Simulation summary

Li2Mn3NbO8 (No. 12)
functional: PBE+U
largest spin moment on one atom: 3.787 μB

K2Ti2MnO7 (No. 18)
functional: PBE+U
largest spin moment on one atom: 3.010 μB

CsRbMnCl4 (I4mm), spins alternating (001) planes
functional: r2SCAN meta-GGA
largest spin moment on one atom: 4.555 μB

Na2ZnV2O7 (No. 113)
functional: PBE+U
largest spin moment on one atom: 0.000 μB